1. *CHCH2CH2C → *CCH2CH2C + *H over Ru(0001): harmonic transition-state theory on optB88-vdW//rev-vdW-DF2 (remark: the same calculation in rev-vdW-DF2 missed its lab check on barriers) log10 of the forward rate constant in s⁻¹ (200 °C) 12.4, log10 of the forward rate constant in s⁻¹ (300 °C) 12.6, log10 of the forward rate constant in s⁻¹ (400 °C) 12.7, log10 of the backward rate constant in s⁻¹ (300 °C, per site at unit coverages) 8.1
2. SiHOCH(CH2N(CH3)2)(CH3)* → dmap* + SiH* on Si-terminated NiSi2(111), dmap: 1-dimethylamino-2-propoxide: rev-vdW-DF2 (remark: not checked against measurements) reaction energy (each species adsorbed separately) -0.40 eV
3. the gas-phase ion-pair formation e⁻ + NHiPr → iPr⁺ + NH⁻ + e⁻, parent molecule: isopropylaminyl radical: CCSD(T)//ωB97X-D3(BJ) (remark: not checked against measurements) thermochemical threshold energy at 0 K 10.39 eV
4. V_Se + V_Se (adjacent, same plane) in freestanding 1L GaSe: rev-vdW-DF2 (remark: not checked against measurements) formation energy when neutral (from solid Se) 4.78 eV, formation energy when neutral (Ga-rich) 2.66 eV, formation energy when neutral (Se-rich) 4.78 eV
5. bare RuAl(110) surface, C atom (bonded to 3 H and Al, and to Ru of the surface) of intact adsorbed AlMe2(OiPr), adsorbate coverage of 1.00 per nm²: r2SCAN+rVV10 (remark: at best metastable, as a reacted form is lower) shortest bond length C-H 1.09 Å, longest bond length C-H 1.11 Å, bond length C-Al 2.20 Å, bond length C-Ru (to the surface) 2.29 Å, height above the adsorbate-free surface's top heavy atom 2.4 Å
6. amorphous HfO2 surface bearing 6.7 OH groups per nm², reaction O-H* + HfCp2Me2 → O-Hf(C5H5)2Me* + CH4 (HfCp2Me2 = bis(cyclopentadienyl)dimethylhafnium) at a full inhibitor layer of trimethoxy(propyl)silane (bound by Si(nPr)(OMe)3 + H* → SiC5H13O2* + CH4O; 2.5 per nm²), less one molecule per cell,, 1.19 nm² supercell, gas pressure 10 Pa: transition-state theory on ωB97M-V//r2SCAN+rVV10 (remark: not checked against measurements; one patch of a glass that a learned potential made; with estimated vibrations) Arrhenius activation energy of the reaction from the adsorbed state (250 °C) 1.45 eV, log10 of the rate constant of the reaction from the adsorbed state in s⁻¹ (250 °C) -2.4, log10 of the reverse rate constant in s⁻¹ (250 °C) -9.5, log10 of the reaction probability per collision (250 °C) -9.8
7. the gas-phase dissociation FSO3H → HOSFO + O, parent molecule: fluorosulfonic acid: B2GP-PLYP-D3(BJ)//ωB97X-D3(BJ) (remark: not checked against measurements) bond dissociation energy at 0 K 4.22 eV
8. fluorine-doped silicate glass (SiOF) with 7 at% F (Si36F8O68 supercell), reaction Si-O + H2 → Si-H + H-O of one molecule with one Si-O bond, 3 typical bonds, averaged: r2SCAN on r2SCAN+rVV10 geometries (remark: the same calculation in r2SCAN+rVV10 missed its lab check on reaction energies; the glass is a bond-switching model) reaction energy (from the free gas and the empty glass, negative if favourable) 1.30 eV